| formula | symmetry | system | functional | remark | result |
|---|---|---|---|---|---|
| NaHSe | No. 129 | - | LDA | - | median energy of the optical transitions 6.016 eV |
| CdCuTiSe4 | I-4 | - | PET-MAD-S 1.6 (machine-learned potential) | - | volume 25.7 Å³ per atom |
| Cr2Ru | No. 164 | - | MACE-MPA-0 (machine-learned potential) | - | shear modulus (Hill average) 85.49 GPa; Young's modulus (Hill average) 224.6 GPa; elastic constant C11 324.4 GPa; elastic constant C12 147.6 GPa; elastic constant C13 122.6 GPa; elastic constant C33 372.0 GPa |
| ZrSPo | Pnma | +2% uniaxial strain along [100] | rVV10 | - | energy relative to the unstrained cell 2.483 meV/atom; uniaxial stress, positive in tension 1.372 GPa |
| ZrSnSi2O8 | No. 82 | +1.5% isotropic strain within the (001) plane | GGA-PBEsol | doubtful | hole mass (harmonic mean over directions) 1.514 m_e |
| Sc2Ga2SnO8 | C2/m | - | r²SCAN | - | volume 11.7 Å³ per atom |
| ScZn3AlO6 | No. 160 | external pressure of 4.5 GPa | M08-SO | - | calculated smallest direct gap 6.696 eV |
| ordered In0.25Al0.75P0.5Sb0.25As0.25 | No. 8 | +1% isotropic strain within the (100) plane | PET-MAD-S 1.6+D3(BJ) (machine-learned potential) | - | volume 24.4 Å³ per atom |
| In6AlP7 | No. 160 | - | r²SCAN | - | electron effective mass 0.10 electron masses |
| PtCuPO2 | No. 36 | - | MACE-MPA-0 (machine-learned potential) | - | formation energy -0.85 eV per atom |
| RhNi3Ag4 | No. 160 | - | r²SCAN | doubtful | volume 14.4 Å³ per atom |
| PoSe2 | No. 166 | uniaxial ε_[1-100] = +3%, ε⊥ = 0 | LDA | - | energy relative to the unstrained cell 5.718 meV/atom; uniaxial stress, positive in tension 2.205 GPa |
| CuInSn6 | R-3 | -1.2% uniaxial strain along [1-100] | GGA-PBEsol | - | volume 25.1 Å³ per atom |
| PdPbS4 | No. 10 | - | r2SCAN+D3(BJ) | - | density of states within about 0.2 eV of the Fermi level 0.315 states/eV per atom |
| C28Cl14O6 | No. 14 | - | rVV10 | doubtful | hole mass (harmonic mean over directions) 2.783 m_e |
| C6H8As2 | No. 14 | - | TASK | - | hole mass (harmonic mean over directions) 0.472 m_e |
| LaLuO3 | P3m1 | - | GGA-PBEsol | - | volume 14.3 Å³ per atom |
| RbLiAgF6 | P-31c | - | PET-MAD-S 1.6 (machine-learned potential) | - | volume 16.6 Å³ per atom |
| Cu6V2S4TeSe3 | Cm | - | r²SCAN | - | calculated band gap 0.93 eV |
| NbPt4Se8Te2 | No. 156 | external pressure of 1 GPa | rVV10 | - | density of states within about 0.4 eV of the Fermi level 0.395 states/eV per atom |
| C16H28CuN2O2 | C2/c | -2.25% biaxial strain in the (100) plane | vdW-DF-cx | - | magnetic moment 0.02 μB per atom |
| MgNa2SnS4 | No. 82 | - | r²SCAN | - | bulk modulus 28 GPa |
| Mn5Pt | P-62m | - | TPSS | - | density of states within about 0.2 eV of the Fermi level 1.262 states/eV per atom |
| hcp Al | P63/mmc | +1.6% uniaxial strain along [0001] | r²SCAN | - | density of states within about 0.2 eV of the Fermi level 0.389 states/eV per atom; mean Fermi velocity 15.19 10⁵ m/s |